{"compound": "ordered In1.75Ga0.25O3", "space_group": "C2/c", "method": "r2SCAN", "rigidity modulus [GPa]": 68, "E [GPa]": 179}